Calculated properties

β-Ga2O3 (C2/m), Ca_Ga-V_Ga, on the Ga site with 4 O neighbours at a mean 1.84 Å and the Ga site with 6 O neighbours at a mean 2.00 Å, net spin 2 μB at charge 0 and 1 μB at charge -1
functional: HSE06 hybrid DFT
remark: the same atoms are lower as another defect; the host also self-traps holes; such barriers missed their lab check, and real ones can be far lower
Marcus capture barrier (hole capture at charge -1): 0.04 eV